interstitial H near the interface of amorphous HfO2 on amorphous SiO2, 4.0 Å into the amorphous SiO2 from interface 2, bonded to 1 O at charge +1, bonded to 1 Si at charge -1
functional: r²SCAN
remark: one site in one model; includes a wider rearrangement of the stack; its depth differs with its charge; the same calculation in HSE06 missed its lab check
+1/-1 trap level above the valence band edge of amorphous HfO₂: 3.00 eV

oxygen vacancy (V_O) close to the interface between amorphous HfO₂ and amorphous Al₂O₃, 0.5 Å deep in the a-HfO₂ layer measured from interface 2, bonded to 1 Al and 3 Hf
functional: HISS
remark: one site in one model; a metastable level in HSE06; the same calculation in HSE06 missed its lab check
+1/0 trap level above the valence band edge of amorphous HfO₂: 4.04 eV
0/-1 trap level above the valence band edge of amorphous HfO₂: 5.55 eV

oxygen vacancy (V_O) close to the interface between amorphous HfO₂ and amorphous InGaZn₄O₇, 2.9 Å deep in the a-InGaZn₄O₇ layer measured from interface 2, bonded to 1 Ga and 3 Zn
functional: HSE06
remark: one site in one model; one charge is only metastable; the glass itself may hold the carrier; a lower structure may be missing; this method missed its lab check
+2/0 trap level above the valence band edge of amorphous HfO₂: 3.03 eV
trap level (+2/0) below E_C of a-HfO₂: 2.52 eV

O-vacancy defect near the interface between HfO₂ and Si(001), HfO₂/Si(001) interface 1 (upper Si face), 2.7 Å into the a-HfO₂, site coordinated by 3 Hf
functional: HSE06
remark: one site in one model; one charge is only metastable; a nearby site is lower; a lower state of another sort isn't counted; not converged with the cell's size; a lower structure may be missing; this method missed its lab check
+2/0 trap level above the valence band edge of amorphous HfO₂: 3.72 eV
trap level (+2/0) below E_C of a-HfO₂: 1.83 eV